CH3NC(a) → CH2NC(a) + H(a) on RuAl(110)-Al/Ru; harmonic transition-state theory on rev-vdW-DF2 (remark: this method missed its lab check on barriers); log₁₀ of the forward rate constant kf (s⁻¹) at 200 °C 3.8; log₁₀ of the forward rate constant kf (s⁻¹) at 300 °C 5.2; log₁₀ of the forward rate constant kf (s⁻¹) at 400 °C 6.2; log10 of the reverse rate constant in s⁻¹ at 300 °C, per site at unit coverages 6.6
gaseous TiC10F3H15, the monomer of Ti2(C5Me5)2F6, from the crystal structure (P21/c, Z = 6, primitive cell); rev-vdW-DF2; magnitude of the molecular dipole 4.61 D
InN(000-1):H, reaction SiH2(g) + H* → SiH3* (insertion in a surface bond) at a surface N atom, 0.75 ML H coverage, 1.30 nm² surface cell; r2SCAN+rVV10 (remark: not checked against measurements; a higher saddle may lie on the way; a lower path may exist); activation barrier from the adsorbed state 3.56 eV; ΔE‡_rev 3.17 eV
acid hydrolysis of the Si–N bond in the silicon nitride cluster model Si(NH2)2(OH)-NHSiH3 by H3O⁺ in aqueous solution, with 1 more explicit water and 1 M etchant, adduct-forming associative path; ωB97M-V/C-PCM//B3LYP-D4 (remark: this method missed its lab check; probably overstates the barrier, as another protonated group would leave first; with so few waters the barrier may be far off; ωB97M-V's Si-N barriers are far below those from measured etch rates); Gibbs free energy barrier at 25 °C (largest rise from the reactants or any preceding minimum) 102.7 kJ mol⁻¹; log10 of the pseudo-first-order Eyring rate constant per bond in s⁻¹ at 25 °C and 1 mol/L etchant -5.2
diamond (C), Nb_C center, charge 0, spin 1/2, about D2d symmetry, nucleus: Nb with 12 C at 1.89 to 2.59 Å, part of the defect and with the most spin; hybrid DFT (HSE06); ∫(ρ↑ − ρ↓) dV over the atom's Voronoi cell 0.674 electrons; PAW-sphere s spin population of the atom 0.008 electrons; atomic p spin population ρp (PAW sphere) 0.002 electrons; integrated d spin density inside the atomic PAW sphere 0.714 electrons
alpha-Al2O3 (space group R-3c), Ca on Al's site next to F on O's site, charge +1, spin 1/2, about C1 symmetry, nucleus: O with 3 Al at 1.86 to 1.95 Å, 1 O at 2.12 Å and 1 Ca at 2.13 Å, 2.12 Å from the atom with the most spin; hybrid DFT (HSE06); atomic p spin population ρp (PAW sphere) 0.369 electrons
α-cristobalite SiO2(101) with 4.9 single silanols per nm², reaction O-H* + BCl3 + pyridine → O-BCl2* + pyridine·HCl (first ligand exchange), 1.63 nm² cell; r2SCAN+rVV10; μ_after − μ_before for the surface in this step (per cell, outward component, without any gaseous product) 0.05 e Å
reaction chd* → cyclo[CH2CHCHCHCHCH]* + H* on Ru(0001) precovered with 1.3 dmpd per nm², 1.59 nm² cell, chd: 1,3-cyclohexadiene, dmpd: 2,4-dimethylpentadienyl; harmonic transition-state theory on RPBE//rev-vdW-DF2 (remark: may be too fast, as any rise to the separated fragments isn't counted); log₁₀ of the forward rate constant kf (s⁻¹) at 200 °C 10.8; log₁₀ of the forward rate constant kf (s⁻¹) at 300 °C 11.2; log₁₀ of the forward rate constant kf (s⁻¹) at 400 °C 11.4